First-principles data

Compound	Symmetry	Case	Functional	Remark	Result
La6Cu3Zn10In2Ga9	P2	far pair	HSEsol	doubtful: the average over energy may be far from the value at the Fermi level itself, and can even change the other way	D(E) averaged from about 0.4 eV below to about 0.4 eV above EF 0.316 states/eV per atom
(100)-oriented SrTeO4 surface	Pbcn, orthorhombic	8.4 Å film	r²SCAN+D3(BJ)-ATM	-	ionisation energy 6.69 eV
BeZnS2	-	thin (010)-oriented layer, about 12 Å thick ({10-10} on the underlying hexagonal axes), with Te for the outermost S	HSE06	-	calculated minimum direct band gap 2.203 eV
BaSr3Zn2	C2/m, monoclinic	neutral hydrogen at an interstitial site (H(i)), 36-atom cell, from the pure elements	SOGGA	doubtful: it includes the strain energy of another functional's geometry	formation energy -0.63 eV